formula & space group & case & theory & result & measured \\
\hline
Ti3Pt & Pm-3n & +2% biaxial strain in the (111) plane, other dimensions held & HSE06 & lowest optical-branch frequency at the BZ center (negative for an imaginary mode) 109.7 cm-1 & - \\
S2 Se2 Sn1 Ti1 & Pm & at 2 GPa & r²SCAN+D3(BJ) & lowest optical-branch frequency at the BZ center (negative for an imaginary mode) 46.74 cm-1 & - \\
F6 Ni1 Sr1 & R-3 & on the lattice of CaNiF6 & r2SCAN & lowest optical-branch frequency at the BZ center (negative for an imaginary mode) 106.8 cm-1; average high-frequency dielectric constant 2.800; zero-frequency electronic refractive index (directional average) 1.673 & - \\
BeZn2S3 & P3m1 & - & PBEsol & lowest optical-branch frequency at the BZ center (negative for an imaginary mode) 65.58 cm-1; average high-frequency dielectric constant 5.829; zero-frequency electronic refractive index (directional average) 2.414; optical birefringence (extraordinary minus ordinary) 0.025 & - \\
Cu2ZnSiS2Se2 & Fmm2 & at 6 GPa & SevenNet-l3i5 (machine-learned potential) & lowest optical-branch frequency at the BZ center (negative for an imaginary mode) 58.42 cm-1 & - \\
Cu1 Ga1 Ni2 & P4/mmm & +6.75% shear strain between [110] and [001] & r2SCAN & lowest optical-branch frequency at the BZ center (negative for an imaginary mode) 156.7 cm-1 & - \\
LaTeO3F & P-1 & +0.5% uniaxial strain along [100] & PBEsol & lowest optical-branch frequency at the BZ center (negative for an imaginary mode) 35.38 cm-1; average high-frequency dielectric constant 3.323; zero-frequency electronic refractive index (directional average) 1.823 & - \\
CdSiN2 & I-42d & - & SOGGA & lowest optical-branch frequency at the BZ center (negative for an imaginary mode) 124.6 cm-1 & - \\
SrPtAgGe2 & I-4m2 & - & r2SCAN & lowest optical-branch frequency at the BZ center (negative for an imaginary mode) 28.99 cm-1 & - \\
zinc-blende AlP & F-43m & +3% shear strain between [110] and [001] & PBEsol & lowest optical-branch frequency at the BZ center (negative for an imaginary mode) 430.4 cm-1; average high-frequency dielectric constant 8.338; zero-frequency electronic refractive index (directional average) 2.888 & unstrained AlP (zincblende, F-43m): electronic permittivity = 7.6 (300 K), refractive index = 3 (300 K) \\
Br2 Cl1 H1 Rb4 & P2/m & -3% uniaxial strain along [001], other dimensions held & CHGNet 0.3.0+D3(BJ) (machine-learned potential) & lowest optical-branch frequency at the BZ center (negative for an imaginary mode) 19.97 cm-1 & - \\
Ca1 O1 Sr1 Te1 & P6$_3$mc & - & SevenNet-l3i5 (machine-learned potential) & lowest optical-branch frequency at the BZ center (negative for an imaginary mode) 41.36 cm-1 & - \\
NiAgIn4 & P4/mmm & at 3 GPa & HSE06 & lowest optical-branch frequency at the BZ center (negative for an imaginary mode) 77.27 cm-1 & - \\
ordered ZnSe$_{0.5}$Te$_{0.5}$ & P3m1 & - & PET-MAD-S 1.6 (machine-learned potential) & lowest optical-branch frequency at the BZ center (negative for an imaginary mode) 29.88 cm-1; lattice thermal conductivity at 300 K, averaged over x, y and z 10.65 W/m·K; κ$_{ph}$(300 K) perpendicular to the c axis 11.59 W/m·K; lattice thermal conductivity in the c direction at 300 K 8.756 W/m·K; lattice thermal conductivity (κ$_{xx}$ + κ$_{yy}$ + κ$_{zz}$)/3 at 300 K with one isotope per element 11.11 W/m·K & - \\
Co4 Fe3 Ga1 & P4/mmm & - & PBEsol & lowest optical-branch frequency at the BZ center (negative for an imaginary mode) 140.9 cm-1 & - \\
ordered CdSiP$_{0.5}$Sb$_{0.5}$As & C2 & +1% uniaxial strain along [010] & HSE06 & lowest optical-branch frequency at the BZ center (negative for an imaginary mode) 51.46 cm-1 & - \\
ordered In$_{0.25}$Ga$_{0.75}$P$_{0.5}$Sb$_{0.5}$ & P-4m2 & -3% biaxial strain in the (001) plane, other dimensions held & r2SCAN & lowest optical-branch frequency at the BZ center (negative for an imaginary mode) 47.56 cm-1 & - \\
Ac1 Cu1 O6 Te1 & P312 & +1.2% shear strain between [11-20] and [0001] & PBEsol & lowest optical-branch frequency at the BZ center (negative for an imaginary mode) 95.82 cm-1 & - \\
Al1 Nb1 O4 & F-43m & on the lattice of GaNbO4 & MACE-MPA-0 (machine-learned potential) & lowest optical-branch frequency at the BZ center (negative for an imaginary mode) 132.7 cm-1 & - \\
Au5 Cu4 & I4/mmm & - & MACE-MPA-0 (machine-learned potential) & lowest optical-branch frequency at the BZ center (negative for an imaginary mode) 46.61 cm-1 & - \\
Ni2 Re1 & Cmcm & - & PBEsol & lowest optical-branch frequency at the BZ center (negative for an imaginary mode) 135.7 cm-1 & - \\
Nb5Cr & Cmmm & - & PBEsol & lowest optical-branch frequency at the BZ center (negative for an imaginary mode) 125.9 cm-1 & - \\
Al1 I4 Li1 & I-4 & -1% biaxial strain in the (100) plane & HSE06 & lowest optical-branch frequency at the BZ center (negative for an imaginary mode) 25.26 cm-1 & - \\
Ge2 Y1 Zn2 & P-3m1 & - & PBEsol & lowest optical-branch frequency at the BZ center (negative for an imaginary mode) 62.66 cm-1 & - \\
Mg2Zn2SeTe3 & P-4m2 & +0.75% shear strain between [100] and [001] & PBEsol & lowest optical-branch frequency at the BZ center (negative for an imaginary mode) 36.61 cm-1 & - \\
Cu1 Lu1 O2 & P6$_3$/mmc & - & PBEsol & lowest optical-branch frequency at the BZ center (negative for an imaginary mode) 28.20 cm-1; average high-frequency dielectric constant 5.245; lattice thermal conductivity at 300 K, averaged over x, y and z 14.69 W/m·K; κ$_{ph}$(300 K) perpendicular to the c axis 14.63 W/m·K; lattice thermal conductivity (κ$_{xx}$ + κ$_{yy}$ + κ$_{zz}$)/3 at 300 K with one isotope per element 14.80 W/m·K; zero-frequency electronic refractive index (directional average) 2.290 & - \\
Hf2 Rh1 Zr1 & P4/mmm & - & PBEsol & lowest optical-branch frequency at the BZ center (negative for an imaginary mode) 82.73 cm-1 & - \\
Cd1 Ga2 Hf1 O6 & P-3m1 & - & SevenNet-l3i5+D3(BJ) (machine-learned potential) & lowest optical-branch frequency at the BZ center (negative for an imaginary mode) 67.08 cm-1 & - \\
Ge1 Ni3 & P6$_3$/mmc & - & LDA & lowest optical-branch frequency at the BZ center (negative for an imaginary mode) 51.31 cm-1 & - \\
Bi1 Cs1 F6 Rb2 & R3 & - & r2SCAN & lowest optical-branch frequency at the BZ center (negative for an imaginary mode) 60.90 cm-1 & - \\
C2 N3 Nb6 O1 & Cm & +1.2% biaxial strain in the (001) plane & SevenNet-l3i5 (machine-learned potential) & lowest optical-branch frequency at the BZ center (negative for an imaginary mode) 125.3 cm-1 & - \\
spinel Mg$_2$GeO$_4$ & - & -3% uniaxial strain along [001] & PET-OMAD-S (machine-learned potential) & lowest optical-branch frequency at the BZ center (negative for an imaginary mode) 189.3 cm-1 & - \\